Computed values

At the r2SCAN meta-GGA level, Cu₂HgSnTeS₃ (Cm, monoclinic) shows an α_s (opaque sample) of 69 %, a T_vis of a 10 nm film of 53 %, a hyperbolic window width of 0.00 eV and an average imaginary part of the interband relative permittivity (800–2500 nm) of 4.9.
According to r2SCAN meta-GGA, shandite-type Co₃In₂S₂ has an α_s (opaque sample) of 53 %, a T_vis of a 10 nm film of 32 % and an average imaginary part of the interband relative permittivity (800–2500 nm) of 22.
At the r2SCAN+rVV10 level, CaAg₂SiTe₄ (I222, orthorhombic) shows an α_s (opaque sample) of 68 %, a T_vis of a 10 nm film of 50 %, a hyperbolic window width of 0.00 eV and an average imaginary part of the interband relative permittivity (800–2500 nm) of 0.61.
At the r2SCAN meta-GGA level, NaHoPd6O8 (Pm-3) shows an α_s (opaque sample) of 62 %, a T_vis of a 10 nm film of 47 % and an average imaginary part of the interband relative permittivity (800–2500 nm) of 9.7.